Simulation summary

Task: estimate the r2SCAN+rVV10 result for amorphous bismuth tellurium oxide (Bi/(Bi+Te) = 0.44) (remark: a learned potential made the glass).
Answer: harmonic heat capacity (100 K) 0.157 J/(g K), harmonic heat capacity (150 K) 0.209 J/(g K), harmonic heat capacity (200 K) 0.246 J/(g K), harmonic heat capacity (250 K) 0.273 J/(g K), harmonic heat capacity (300 K) 0.293 J/(g K) and harmonic heat capacity (400 K) 0.317 J/(g K)

Task: estimate the r2SCAN+rVV10 result for amorphous Si73Al27 oxynitride with 20% N (remark: a learned potential made the glass).
Answer: harmonic heat capacity (100 K) 0.231 J/(g K), harmonic heat capacity (150 K) 0.388 J/(g K), harmonic heat capacity (200 K) 0.524 J/(g K), harmonic heat capacity (250 K) 0.640 J/(g K), harmonic heat capacity (300 K) 0.736 J/(g K) and harmonic heat capacity (400 K) 0.881 J/(g K)

Task: estimate the r2SCAN+rVV10 result for amorphous AlBSiON (21.1 at.% Al, 16.8 at.% B, 5.2 at.% Si, 37.1 at.% O and 20 at.% N) (remark: a learned potential made the glass).
Answer: harmonic heat capacity (100 K) 0.225 J/(g K), harmonic heat capacity (150 K) 0.396 J/(g K), harmonic heat capacity (200 K) 0.552 J/(g K), harmonic heat capacity (250 K) 0.686 J/(g K), harmonic heat capacity (300 K) 0.798 J/(g K) and harmonic heat capacity (400 K) 0.968 J/(g K)

Task: estimate the r2SCAN result for amorphous W-B-Hf (40 at.% B and 8 at.% Hf, balance W) (remark: a learned potential made the glass).
Answer: harmonic heat capacity (100 K) 0.0986 J/(g K), harmonic heat capacity (150 K) 0.128 J/(g K), harmonic heat capacity (200 K) 0.148 J/(g K), harmonic heat capacity (250 K) 0.164 J/(g K), harmonic heat capacity (300 K) 0.176 J/(g K) and harmonic heat capacity (400 K) 0.191 J/(g K)

Q: What does r2SCAN+rVV10 give for amorphous zirconium lanthanum oxide (Zr0.92La0.08O1.96) (remark: a learned potential made the glass)?
A: The harmonic heat capacity (500 K) is 0.525 J/(g K) and the harmonic heat capacity (600 K) is 0.542 J/(g K).

Q: What does r2SCAN+rVV10 give for amorphous Te-Si-Sb (25 at.% Si and 7 at.% Sb, balance Te) (remark: a learned potential made the glass)?
A: The harmonic heat capacity (500 K) is 0.238 J/(g K) and the harmonic heat capacity (600 K) is 0.240 J/(g K).

Q: What does r2SCAN+rVV10 give for amorphous silicon hafnium yttrium oxide (Hf/(Si+Hf+Y) = 0.32, Y/(Si+Hf+Y) = 0.21) (remark: a learned potential made the glass)?
A: The harmonic heat capacity (100 K) is 0.167 J/(g K), the harmonic heat capacity (150 K) is 0.252 J/(g K), the harmonic heat capacity (200 K) is 0.319 J/(g K), the harmonic heat capacity (250 K) is 0.372 J/(g K), the harmonic heat capacity (300 K) is 0.413 J/(g K) and the harmonic heat capacity (400 K) is 0.472 J/(g K).

Q: What does r2SCAN+rVV10 give for amorphous HfLaScON (21.2 at.% Hf, 12.1 at.% La, 8.3 at.% Sc, 29.2 at.% O and 29.2 at.% N) (remark: a learned potential made the glass)?
A: The harmonic heat capacity (100 K) is 0.133 J/(g K), the harmonic heat capacity (150 K) is 0.192 J/(g K), the harmonic heat capacity (200 K) is 0.237 J/(g K), the harmonic heat capacity (250 K) is 0.269 J/(g K), the harmonic heat capacity (300 K) is 0.292 J/(g K) and the harmonic heat capacity (400 K) is 0.321 J/(g K).

Q: What does r2SCAN+rVV10 give for amorphous tantalum hafnium oxide (Hf/(Ta+Hf) = 0.29) (remark: a learned potential made the glass)?
A: The harmonic heat capacity (100 K) is 0.123 J/(g K), the harmonic heat capacity (150 K) is 0.181 J/(g K), the harmonic heat capacity (200 K) is 0.225 J/(g K), the harmonic heat capacity (250 K) is 0.259 J/(g K), the harmonic heat capacity (300 K) is 0.285 J/(g K) and the harmonic heat capacity (400 K) is 0.318 J/(g K).

Q: What does r2SCAN+rVV10 give for amorphous tantalum yttrium aluminum oxide (Ta0.8Y0.14Al0.06O2.3) (remark: a learned potential made the glass)?
A: The harmonic heat capacity (500 K) is 0.370 J/(g K) and the harmonic heat capacity (600 K) is 0.384 J/(g K).

Task: estimate the r2SCAN+rVV10 result for amorphous Si54B31P15 oxide (remark: a learned potential made the glass).
Answer: harmonic heat capacity (500 K) 1.02 J/(g K) and harmonic heat capacity (600 K) 1.10 J/(g K)

Task: estimate the r2SCAN+rVV10 result for amorphous Se-Ge-Te (35 at.% Ge and 27 at.% Te, balance Se) (remark: a learned potential made the glass).
Answer: harmonic heat capacity (500 K) 0.273 J/(g K) and harmonic heat capacity (600 K) 0.274 J/(g K)

Q: What does r2SCAN+rVV10 give for amorphous Hf95Si5 oxide (remark: a learned potential made the glass)?
A: The harmonic heat capacity (100 K) is 0.118 J/(g K), the harmonic heat capacity (150 K) is 0.174 J/(g K), the harmonic heat capacity (200 K) is 0.218 J/(g K), the harmonic heat capacity (250 K) is 0.252 J/(g K), the harmonic heat capacity (300 K) is 0.277 J/(g K) and the harmonic heat capacity (400 K) is 0.309 J/(g K).

Q: What does r2SCAN+rVV10 give for amorphous IZO (Zn:In = 66:34) (remark: a learned potential made the glass)?
A: The harmonic heat capacity (500 K) is 0.493 J/(g K) and the harmonic heat capacity (600 K) is 0.505 J/(g K).

Q: What does r2SCAN give for amorphous W51Hf39Ni10 (remark: a learned potential made the glass; some cells are partly ordered)?
A: The harmonic heat capacity (500 K) is 0.145 J/(g K) and the harmonic heat capacity (600 K) is 0.146 J/(g K).

Q: What does r2SCAN+rVV10 give for amorphous IGZO (Zn:In:Ga = 63:24:13) (remark: a learned potential made the glass)?
A: The harmonic heat capacity (100 K) is 0.212 J/(g K), the harmonic heat capacity (150 K) is 0.301 J/(g K), the harmonic heat capacity (200 K) is 0.367 J/(g K), the harmonic heat capacity (250 K) is 0.415 J/(g K), the harmonic heat capacity (300 K) is 0.449 J/(g K) and the harmonic heat capacity (400 K) is 0.491 J/(g K).

Task: estimate the r2SCAN+rVV10 result for amorphous Te-Se-Ge (23 at.% Se and 22 at.% Ge, balance Te) (remark: a learned potential made the glass).
Answer: harmonic heat capacity (500 K) 0.236 J/(g K) and harmonic heat capacity (600 K) 0.237 J/(g K)

Q: What does r2SCAN+rVV10 give for amorphous Bi16Nb15Te69 oxide (remark: a learned potential made the glass)?
A: The harmonic heat capacity (500 K) is 0.404 J/(g K) and the harmonic heat capacity (600 K) is 0.416 J/(g K).

Q: What does r2SCAN+rVV10 give for amorphous HfZrON (30.8 at.% Hf, 7.7 at.% Zr, 30.8 at.% O and 30.8 at.% N) (remark: a learned potential made the glass)?
A: The harmonic heat capacity (100 K) is 0.116 J/(g K), the harmonic heat capacity (150 K) is 0.168 J/(g K), the harmonic heat capacity (200 K) is 0.210 J/(g K), the harmonic heat capacity (250 K) is 0.242 J/(g K), the harmonic heat capacity (300 K) is 0.265 J/(g K) and the harmonic heat capacity (400 K) is 0.295 J/(g K).

Q: What does r2SCAN+rVV10 give for amorphous boron calcium silicon aluminum oxide (Ca/(B+Ca+Si+Al) = 0.2, Si/(B+Ca+Si+Al) = 0.18, Al/(B+Ca+Si+Al) = 0.09) (remark: a learned potential made the glass)?
A: The harmonic heat capacity (100 K) is 0.311 J/(g K), the harmonic heat capacity (150 K) is 0.468 J/(g K), the harmonic heat capacity (200 K) is 0.600 J/(g K), the harmonic heat capacity (250 K) is 0.711 J/(g K), the harmonic heat capacity (300 K) is 0.804 J/(g K) and the harmonic heat capacity (400 K) is 0.950 J/(g K).

Task: estimate the r2SCAN result for amorphous Fe-B (26 at.% B, balance Fe) (remark: a learned potential made the glass).
Answer: harmonic heat capacity (500 K) 0.525 J/(g K) and harmonic heat capacity (600 K) 0.536 J/(g K)

Task: estimate the r2SCAN+rVV10 result for amorphous Se-Ge-Sb (38 at.% Ge and 23 at.% Sb, balance Se) (remark: a learned potential made the glass).
Answer: harmonic heat capacity (500 K) 0.284 J/(g K) and harmonic heat capacity (600 K) 0.285 J/(g K)

Task: estimate the r2SCAN+rVV10 result for amorphous aluminum tellurium oxide (Te/(Al+Te) = 0.25) (remark: a learned potential made the glass).
Answer: harmonic heat capacity (100 K) 0.199 J/(g K), harmonic heat capacity (150 K) 0.320 J/(g K), harmonic heat capacity (200 K) 0.423 J/(g K), harmonic heat capacity (250 K) 0.507 J/(g K), harmonic heat capacity (300 K) 0.572 J/(g K) and harmonic heat capacity (400 K) 0.660 J/(g K)

Q: What does r2SCAN give for amorphous CoW (remark: a learned potential made the glass; some cells are partly ordered)?
A: The harmonic heat capacity (500 K) is 0.201 J/(g K) and the harmonic heat capacity (600 K) is 0.202 J/(g K).